{"formula": "Ga-Zn-O in the amorphous phase (Ga:Zn at. ratio 5:1)", "case": "Ga atom (bonded to 4 O at 1.83 to 1.90 Å) (the lower in coupling of 2 such), defect-free, quenched sample 3", "xc": "LAK on r2SCAN geometries", "remark": "such values missed their lab check; a learned potential made the glass", "quadrupole coupling C_Q of ⁷¹Ga [MHz]": 12.5}
{"formula": "a-InGaZnO4 obtained at a quenching rate of 3 K ps⁻¹", "case": "Ga atom (bonded to 4 O; 2.75 Å from the defect) at an O vacancy with one H 2.2 Å away (charge -1; as H on metal; the missing O was bonded to 1 In, 1 Ga and 2 Zn; the metals nearest to the vacant site are Ga at 1.7 Å, Zn at 1.8 Å, Zn at 2.3 Å, In at 2.4 Å and Zn at 2.9 Å)", "xc": "r2SCAN", "remark": "such values missed their lab check; a learned potential made the glass; metals trap two of the electrons, and in HSE06 such forms are almost never as stable as charge +1", "quadrupole coupling C_Q of ⁷¹Ga [MHz]": -8.4, "field-gradient asymmetry η": 0.68}
{"formula": "Q³ α-cristobalite SiO2(101) surface (4.9 SiOH nm⁻²)", "case": "band of the antisymmetric C-H stretch of CH3 bonded to O (6 modes per cell) at the reacting site before the step O-Hf(OMe)3* → O-HfH(OMe)2* + H2C=O (earlier: Hf(OMe)4 monomer binds at O-H and loses OMe as MeOH), 1.6 nm² cell", "xc": "r2SCAN+rVV10", "remark": "such values missed their lab check in r2SCAN+rVV10", "harmonic wavenumber (intensity-weighted mean) [cm-1]": 3063, "anharmonic wavenumber (Morse estimate) [cm-1]": 2931, "harmonic wavenumber with D in place of H [cm-1]": 2272}
{"formula": "In-Zn-O in the amorphous phase (In:Zn at. ratio 1:5)", "case": "O atom (bonded to 2 In and 2 Zn at 2.07 to 2.40 Å), defect-free, quenched sample 5", "xc": "LAK on r2SCAN geometries", "remark": "such values missed their lab check; a learned potential made the glass", "quadrupole coupling C_Q of ¹⁷O [MHz]": 4.02}
{"formula": "wurtzite-phase Zn0.67Mg0.33O in which selenium occupies 4.17% of the anion positions", "case": "stress-free, one quasi-random Zn32Mg16O46Se2 cell, single domain", "xc": "PBEsol", "remark": "not checked against measurements", "piezoelectric constant e33 [C/m²]": 1.42, "piezoelectric constant e31 [C/m²]": -0.61, "piezoelectric constant e15 [C/m²]": -0.45, "piezoelectric constant e31,f of a clamped film [C/m²]": -1.38}
{"formula": "rutile O2Sn", "sg": "P42/mnm", "case": "In_{Sn}-H_{i} complex, charge +1, spin 1/2, about C1 symmetry, nucleus: Sn with 6 O at 2.04 to 2.09 Å, 4.78 Å from the atom with the most spin", "xc": "HSE06", "remark": "the isotropic part lacks core polarization", "principal ¹¹⁹Sn hyperfine value (smallest in size) [MHz]": 16.4, "principal ¹¹⁹Sn hyperfine value (middle in size) [MHz]": 19.1, "principal ¹¹⁹Sn hyperfine value (largest in size) [MHz]": 19.2}
{"formula": "monoclinic HfO2", "case": "S_{O}-Si_{Hf} complex, charge +1, spin 1/2, on the O site with 4 Hf at a mean 2.20 Å, about C1 symmetry, nucleus: O with 3 Hf at 2.04 to 2.14 Å, 5.04 Å from the atom with the most spin", "xc": "r2SCAN on HSE06 geometries", "remark": "this charge is never the stable one; in a test radical the isotropic part was over 25% off the all-electron value", "isotropic ¹⁷O hyperfine coupling a [MHz]": -4.78, "axial ¹⁷O hyperfine coupling b (A∥ = a + 2b) [MHz]": -3.71}
{"formula": "cubic BN", "sg": "F-43m", "case": "Ag_{B} center", "xc": "r2SCAN with HSE06 band edges", "remark": "a further charge may be stable", "highest stable charge [e]": 0.00, "lowest stable charge [e]": -2}
{"formula": "parallel bilayer of WSi2N4 sliding from AbBcBbA BcCaCcB to AbBcBbA CaAbAaC stacking", "case": "under a vertical pressure of 1 GPa, sites lettered from the bottom, anions in capitals", "xc": "r2SCAN+rVV10", "remark": "this method missed its lab check", "width of a shear domain wall (Frenkel-Kontorova model) [nm]": 6.49}
{"formula": "RuClF(CO)3 + HF → RuF2(CO)3 + HCl (gas-phase protonolysis)", "xc": "collision-limit rate theory on r2SCAN-D4//ωB97X-D3(BJ)", "remark": "the same calculation in ωB97M-V missed its lab check on rates; no saddle was found, and the real rate may be far lower", "log10 of an upper bound on the rate constant in cm³ molecule⁻¹ s⁻¹ (100 °C, high-pressure limit)": -15.5, "log10 of an upper bound on the rate constant in cm³ molecule⁻¹ s⁻¹ (200 °C, high-pressure limit)": -14.2, "log10 of an upper bound on the rate constant in cm³ molecule⁻¹ s⁻¹ (300 °C, high-pressure limit)": -13.3, "log10 of an upper bound on the rate constant in cm³ molecule⁻¹ s⁻¹ (400 °C, high-pressure limit)": -12.7}
{"formula": "Ge", "case": "Y_{Ge} center, at the measured lattice, charge 0, spin 1/2, about C3v symmetry, nucleus: Ge with 4 Ge at 2.43 to 2.61 Å and 1 Y at 2.92 Å, 5.68 Å from the atom with the most spin, mean of 3 alike", "xc": "DD-PBE0 on HSE06 geometries", "remark": "this charge is never the stable one; probably depends on the cell's size; sensitive to the k-mesh; the isotropic part lacks core polarization", "isotropic ⁷³Ge hyperfine coupling a [MHz]": -5.30, "axial ⁷³Ge hyperfine coupling b (A∥ = a + 2b) [MHz]": -1.64}
{"formula": "In-Ga-O in the amorphous phase (In:Ga at. ratio 1:2)", "case": "O atom (of a hydroxyl; neighbours In at 2.14 Å (which has 5 O), In at 2.30 Å (5 O), Ga at 2.34 Å (6 O); H at 0.998 Å; 1.0 Å from the defect) at interstitial H (charge -1; as a hydroxyl; nearest metals In at 2.5 Å, In at 2.5 Å, In at 2.5 Å, Ga at 2.9 Å and Ga at 3.1 Å)", "xc": "r2SCAN", "remark": "such values missed their lab check; a learned potential made the glass; metals trap two of the electrons, and in HSE06 such forms are almost never as stable as charge +1; includes a lasting rearrangement of the glass; the sign means little, as η is near 1", "quadrupole coupling C_Q of ¹⁷O [MHz]": 4.18, "field-gradient asymmetry η": 0.77}
{"formula": "Si0.5Ge0.5(100)-(2×1), with one H on each dimer atom, then modified (H replaced by Cl: 0.8 per nm²)", "case": "recoil ejection of SiCl from the surface, kick along the outward normal to the group SiCl as a whole, which has 3 Si-Ge bonds to the surface and whose Si lies 1.94 Å below the highest atom, 1.22 nm² cell at 0 K", "xc": "r2SCAN+rVV10 on r2SCAN geometries", "remark": "not checked against measurements", "frozen-atom removal energy (to take neutral SiCl far away with every atom frozen) [eV]": 6.07}
{"formula": "amorphous ZnSnO3", "case": "reaction Zn-O + H2 → Zn-H + H-O of one molecule with one Zn-O bond, at one 2.06 Å bond picked as typical, with the attacked Zn bonded to 5 O, and the leaving O to 2 Sn and 2 Zn at angles of 104°, 109° and 110° to the bond, with the molecule beside it, before it reacts", "xc": "r2SCAN+rVV10", "remark": "a learned potential made the glass", "Bader charge of the attacked Zn [e]": 1.32, "Bader charge of the leaving O [e]": -1.27, "Bader charge of the molecule's attacking H [e]": -0.04, "Bader charge of the transferred H [e]": 0.02}
{"formula": "AlP (F-43m) at 6.25% Si occupancy of the Al site (1.5×10²¹ Si atoms per cm³)", "case": "periodic array of neutral dopants, at the undoped r2SCAN lattice, no spin-orbit coupling", "xc": "TASK on r2SCAN geometries", "remark": "the same calculation in HSE06 missed its lab check", "calculated change in the band gap (undoped host with as many electrons in jellium) [eV]": -0.093, "optical effective mass (undoped host with as many electrons in jellium) [m_e]": 0.427, "unscreened plasma energy (undoped host with as many electrons in jellium) [eV]": 2.22}
{"formula": "ferroelectric Pca2_1 Hf0.5Zr0.5O2(001) film sandwiched between Mo(110) electrodes under short-circuit conditions", "case": "8 cation planes thick, ordered alloy, bcc Mo strained to fit the film, abrupt single-domain model, polarization counted from cubic fluorite, with Sr in place of all the outermost cations and 1 O removed for each outermost cation at its top interface, polarized toward the top interface", "xc": "LDA on r2SCAN+rVV10 geometries", "remark": "the same calculation in HSE06 missed its lab check; the film became distorted at an interface", "electron barrier (interface that the polarization points away from) [eV]": 1.60, "electron barrier (interface that the polarization points toward) [eV]": 2.21, "hole barrier (interface that the polarization points away from) [eV]": 2.42, "hole barrier (interface that the polarization points toward) [eV]": 1.81}